First-principles data

We ran r2SCAN on HSE06 geometries on the Ga-vacancy pair (GaGe–VO) in tetragonal GeO2 (charge 0, spin 1/2, about Cs symmetry, nucleus: Ge with 5 O at 1.86 to 1.93 Å, with the most spin) (remark: this charge is never the stable one; the isotropic part lacks core polarization) and found that its ⁷³Ge Fermi contact hyperfine interaction is -419 MHz and its anisotropic ⁷³Ge hyperfine coupling constant b (A∥ = a + 2b) is -11.4 MHz.